First-principles data

KNaMgTiO4 (I-4) by GGA-PBEsol => position of the strongest Raman peak above 50 cm⁻¹ 756 1/cm, differential Raman cross-section per unit volume of the most intense peak above 50 cm⁻¹ 86.6 10⁻⁹ per cm and steradian, total Raman scattering efficiency above 50 cm⁻¹ (excluding LO modes) 200.6 10⁻⁹ per cm and steradian, integrated intensity of the dominant Raman line normalised to the sum over all lines above 50 cm⁻¹ (LO lines excluded) 43 %, highest Γ-point phonon frequency without LO–TO splitting 756 1/cm
LiBiCl$_4$ (P$\bar{1}$) by r2SCAN+rVV10 => position of the strongest Raman peak above 50 cm⁻¹ 256 1/cm, differential Raman cross-section per unit volume of the most intense peak above 50 cm⁻¹ 364.0 10⁻⁹ per cm and steradian, total Raman scattering efficiency above 50 cm⁻¹ (excluding LO modes) 1696.6 10⁻⁹ per cm and steradian, integrated intensity of the dominant Raman line normalised to the sum over all lines above 50 cm⁻¹ (LO lines excluded) 21 %, highest Γ-point phonon frequency without LO–TO splitting 286 1/cm
MgGa$_2$S$_4$ (magnesium thiogallate) (I$\bar{4}$) by r2SCAN meta-GGA => position of the strongest Raman peak above 50 cm⁻¹ 213 1/cm, differential Raman cross-section per unit volume of the most intense peak above 50 cm⁻¹ 778.3 10⁻⁹ per cm and steradian, total Raman scattering efficiency above 50 cm⁻¹ (excluding LO modes) 1323.7 10⁻⁹ per cm and steradian, integrated intensity of the dominant Raman line normalised to the sum over all lines above 50 cm⁻¹ (LO lines excluded) 59 %, highest Γ-point phonon frequency without LO–TO splitting 368 1/cm
BeZnSn$_2$As$_4$ (I$\bar{4}$) by r2SCAN meta-GGA => position of the strongest Raman peak above 50 cm⁻¹ 181 1/cm, differential Raman cross-section per unit volume of the most intense peak above 50 cm⁻¹ 12220.7 10⁻⁹ per cm and steradian, total Raman scattering efficiency above 50 cm⁻¹ (excluding LO modes) 56814.5 10⁻⁹ per cm and steradian, integrated intensity of the dominant Raman line normalised to the sum over all lines above 50 cm⁻¹ (LO lines excluded) 22 %, highest Γ-point phonon frequency without LO–TO splitting 495 1/cm
KOCN (potassium cyanate) (Pnma) by GGA-PBEsol => position of the strongest Raman peak above 50 cm⁻¹ 128 1/cm, differential Raman cross-section per unit volume of the most intense peak above 50 cm⁻¹ 111.4 10⁻⁹ per cm and steradian, total Raman scattering efficiency above 50 cm⁻¹ (excluding LO modes) 342.3 10⁻⁹ per cm and steradian, integrated intensity of the dominant Raman line normalised to the sum over all lines above 50 cm⁻¹ (LO lines excluded) 33 %, highest Γ-point phonon frequency without LO–TO splitting 2269 1/cm
RbScP2O7 (R3m) by r2SCAN meta-GGA => position of the strongest Raman peak above 50 cm⁻¹ 1104 1/cm, differential Raman cross-section per unit volume of the most intense peak above 50 cm⁻¹ 62.9 10⁻⁹ per cm and steradian, total Raman scattering efficiency above 50 cm⁻¹ (excluding LO modes) 178.7 10⁻⁹ per cm and steradian, integrated intensity of the dominant Raman line normalised to the sum over all lines above 50 cm⁻¹ (LO lines excluded) 35 %
Cs$_2$ZrSeCl$_4$ (P4mm) by r2SCAN meta-GGA => position of the strongest Raman peak above 50 cm⁻¹ 76 1/cm, differential Raman cross-section per unit volume of the most intense peak above 50 cm⁻¹ 2088.1 10⁻⁹ per cm and steradian, total Raman scattering efficiency above 50 cm⁻¹ (excluding LO modes) 7494.9 10⁻⁹ per cm and steradian, integrated intensity of the dominant Raman line normalised to the sum over all lines above 50 cm⁻¹ (LO lines excluded) 28 %, highest Γ-point phonon frequency without LO–TO splitting 282 1/cm